Simulation summary

Formula & Symmetry & Method & Remark & Result \\
\hline
Cu1 F6 Pd2 & Pbca & r²SCAN & - & calculated Eg (direct) 1.51 eV \\
Hf2Ga2N & P-3m1 & r²SCAN & - & net magnetization 0.00 μB/atom \\
C3 Ca1 Pd5 & P4/mmm & r²SCAN & - & calculated energy band gap 0.00 eV \\
LuCuO3 & Pna21 & r²SCAN+U & - & bulk modulus B 162 GPa \\
Al17 Ni9 O34 & C2/m & r²SCAN+U & the magnetic order is undecided & largest local moment 1.66 μ_B; Js 0.02 T; magnetic energy difference ΔE = E_other − EFM (lowest-energy other order) -51 meV per magnetic atom \\
MnCo2Ir & P4/nmm & r²SCAN & - & volumetric mass density 12.24 g/cc; formation energy with respect to competing phases 115 meV/atom; E_coh 5.07 eV atom⁻¹; electronic density of states at the Fermi level N(EF) 0.73 per eV per atom \\
As2 Ba5 C1 & P-3 & r²SCAN & - & heat of formation -0.83 eV atom⁻¹ \\
As1 Mo1 Na1 S1 & Pm & r²SCAN+rVV10 & - & atomic volume 18.0 Å³/atom \\